Computed values

Calculations on the (010) facet of In2GaPAs2 (space group #44) (8.3 Å slab) with PBE+D3 yield an electron affinity χ of 3.79 eV.
Calculations on the (11-20) facet of delafossite PdCoO2 (space group #166) (5.7 Å slab) with PBEsol+U yield a density of states within about 0.2 eV of the Fermi energy of 0.321 states/eV per atom.
With PBEsol, we obtain for BaScO2I (space group #63) a calculated lowest direct band-gap energy E_dir of 2.951 eV.
With PBE, we obtain for Fe_Pt (next to 4 Co, 4 Ni and 4 Pt) in MnCoPt3Ni3 (space group #99) (8.33% Fe-doped) a density of states within about 0.4 eV of the Fermi energy of 1.100 states/eV per atom, a spin polarisation in the vicinity of the Fermi level of -39.85 %, a total magnetic moment per cell of 36.02 μB and a maximum site-projected spin moment of 3.532 μB.